Calculated properties

When an O atom (bonded to 2 In and 2 Ga; 2.83 Å from the defect) at an O vacancy holding two H (charge +2; as one H on metal and a hydroxyl; the missing O was bonded to 3 In and 1 Ga; nearest metals Ga at 1.9 Å, In at 2.3 Å, In at 2.4 Å, In at 2.6 Å and In at 3.5 Å) in InGaZnO4 (amorphous, low density, 5.53 g/cm³) is calculated with HSE06 on r2SCAN geometries (remark: such values missed their lab check; a learned potential made the glass; includes a lasting rearrangement of the glass), the ¹⁷O C_Q is 3.96 MHz.